## TaMnPd₆ (P4/mmm)
r2SCAN+SOC results
mean density of states in a window of roughly ±0.2 eV centred on EF: 0.295 states/eV per atom
largest on-site spin moment: 4.200 μ_B
largest magnitude of the atomic orbital moment μL: 0.010 μ_B